| Formula | Symmetry | System | Method | Remark | Result | measured |
|---|---|---|---|---|---|---|
| beta-AlLi | Fd-3m, No. 227 | (001) biaxial strain, ε<sub>∥</sub> = +1.5%, ε<sub>⊥</sub> = 0 | SevenNet-l3i5 (machine-learned potential) | - | lowest optical-branch frequency at the BZ center (negative for an imaginary mode) 217.7 1/cm | - |
| rock-salt LiCl | Fm-3m | - | GW (G0W0 from PBE) | - | calculated energy band gap 9.01 eV | band gap = 9.4 eV (rock salt, mostly low-temperature values) |
| 2H-SiC | P63mc | +2.4% uniaxial strain along [1-100], other dimensions held | PBEsol+D3 | - | calculated smallest direct gap 3.627 eV | unstrained SiC (cubic, F-43m): smallest direct gap = 6.0 eV (300 K) |
| Fe<sub>2</sub>MnPd<sub>4</sub>Pt<sub>5</sub> | Pmm2, No. 25 | uniaxial [010] strain of +1% | PBEsol | - | longest center-to-vertex distance in the Pd coordination polyhedron 2.751 Å; ⟨ε<sub>⊥</sub>⟩ -0.362 % | - |
| thortveitite-type Ge<sub>2</sub>In<sub>2</sub>O<sub>7</sub> | - | +2.4% strain along [001], no Poisson relaxation | MACE-MPA-0+D3(BJ) (machine-learned potential) | - | total energy per atom referenced to zero strain 4.558 meV per atom; applied uniaxial stress (σ > 0 for tension) 4.539 GPa | - |
| tetragonal O<sub>3</sub>SrZr | I4/mcm, No. 140 | -1.2% (001) biaxial strain | PBEsol | - | out-of-plane strain ε<sub>⊥</sub> for the (001) orientation 0.643 % | - |
| Ti2SnGeO8 | Cmm2 | - | MACE-MPA-0 (machine-learned potential) | - | bulk elastic modulus 190 GPa | - |
| Pd | Fm-3m | -1% biaxial strain in the (001) plane | revPBE+SOC | - | density of states within about 0.2 eV of the Fermi energy 2.023 states/eV per atom; Fermi velocity averaged over the Fermi surface 2.919 10⁵ m/s | - |
| GdIr<sub>2</sub>KSe<sub>6</sub> | P4/mmm, No. 123 | - | PET-OMat-S (machine-learned potential) | - | average volume per atom 23.8 Å³ per atom | - |
| Cr<sub>4</sub>MgNiO<sub>8</sub> | F-43m, No. 216 | +2.4% (111) biaxial strain | PBEsol | - | mean in-plane stress σ<sub>∥</sub> (positive = tensile) 6.724 GPa | - |
| zeta-C<sub>3</sub>Nb<sub>4</sub> | - | uniaxial [11-20] strain of -1.5% | MACE-MPA-0 (machine-learned potential) | doubtful: the cells may differ in a second way, such as a distortion that only some of them made, so their differences needn't come from the stated change | total energy per atom referenced to zero strain 2.317 meV per atom; applied uniaxial stress (σ > 0 for tension) -4.871 GPa | - |
| CoGePt<sub>3</sub>Si<sub>3</sub> | Pm, No. 6 | at 16 GPa | r2SCAN | - | density of states within about 0.2 eV of the Fermi energy 0.233 states/eV per atom | - |
| TaNbAsP | Imm2 | +3% biaxial strain in the (010) plane | PBEsol | - | average volume per atom 16.8 Å³ per atom | - |
| BiTaTe4 | P-6m2 | - | LDA | - | density of states within about 0.2 eV of the Fermi energy 0.865 states/eV per atom | - |
| Hf<sub>3</sub>S<sub>8</sub>Sn | P-3m1, No. 164 | - | SevenNet-l3i5+D3(BJ) (machine-learned potential) | - | average volume per atom 21.8 Å³ per atom | - |
| Pb3ZrTi2O9 | Pm | +0.75% biaxial strain in the (001) plane | PBEsol | doubtful | electron band mass 0.98 m_e | - |